Calculated properties

Within r2SCAN, TiSb [P63/mmc] is found to have an intensity reflection coefficient at 450 nm of 48 %, an intensity reflection coefficient at 550 nm of 47 %, an intensity reflection coefficient at 633 nm of 45 % and an intensity reflection coefficient at 650 nm of 45 %.
Ba2Ag4Bi3Sb [P-4m2] was studied in r2SCAN+rVV10, where its intensity reflection coefficient at 450 nm equals 48 %, its intensity reflection coefficient at 550 nm equals 44 %, its intensity reflection coefficient at 633 nm equals 41 % and its intensity reflection coefficient at 650 nm equals 41 %.
Ca1 Cu2 Zn3 [P6/mmm] was studied in r2SCAN, where its intensity reflection coefficient at 450 nm equals 47 %, its intensity reflection coefficient at 550 nm equals 76 %, its intensity reflection coefficient at 633 nm equals 80 % and its intensity reflection coefficient at 650 nm equals 80 %.
Within r2SCAN, HfTi5Mn4 [P4/mmm] is found to have an intensity reflection coefficient at 450 nm of 48 %, an intensity reflection coefficient at 550 nm of 47 %, an intensity reflection coefficient at 633 nm of 49 % and an intensity reflection coefficient at 650 nm of 49 %.
Within r2SCAN, GdOs2 [P63/mmc] is found to have an intensity reflection coefficient at 450 nm of 57 %, an intensity reflection coefficient at 550 nm of 60 %, an intensity reflection coefficient at 633 nm of 64 % and an intensity reflection coefficient at 650 nm of 64 %.
Ca1 In1 Mg1 [I4/mmm] was studied in r2SCAN, where its intensity reflection coefficient at 450 nm equals 59 %, its intensity reflection coefficient at 550 nm equals 62 %, its intensity reflection coefficient at 633 nm equals 57 % and its intensity reflection coefficient at 650 nm equals 59 %.
Ge3 La1 Ni5 [Cmcm] was studied in r2SCAN, where its intensity reflection coefficient at 450 nm equals 45 %, its intensity reflection coefficient at 550 nm equals 52 %, its intensity reflection coefficient at 633 nm equals 56 % and its intensity reflection coefficient at 650 nm equals 57 %.
Within r2SCAN, Ag1 Cu7 [C2/m] is found to have an intensity reflection coefficient at 450 nm of 57 %, an intensity reflection coefficient at 550 nm of 67 %, an intensity reflection coefficient at 633 nm of 73 % and an intensity reflection coefficient at 650 nm of 75 %.
C1 Cu1 Hf2 [Cmcm] was studied in r2SCAN, where its intensity reflection coefficient at 450 nm equals 41 %, its intensity reflection coefficient at 550 nm equals 48 %, its intensity reflection coefficient at 633 nm equals 50 % and its intensity reflection coefficient at 650 nm equals 51 %.
Within r2SCAN, Mg2 Pd1 Pt9 [P4/mmm] is found to have an intensity reflection coefficient at 450 nm of 63 %, an intensity reflection coefficient at 550 nm of 71 %, an intensity reflection coefficient at 633 nm of 72 % and an intensity reflection coefficient at 650 nm of 72 %.
ScCoAl3 [Pnma] was studied in r2SCAN, where its intensity reflection coefficient at 450 nm equals 50 %, its intensity reflection coefficient at 550 nm equals 47 %, its intensity reflection coefficient at 633 nm equals 43 % and its intensity reflection coefficient at 650 nm equals 43 %.
MnFeAl2 [Pmmm] was studied in r2SCAN, where its intensity reflection coefficient at 450 nm equals 49 %, its intensity reflection coefficient at 550 nm equals 48 %, its intensity reflection coefficient at 633 nm equals 47 % and its intensity reflection coefficient at 650 nm equals 47 %.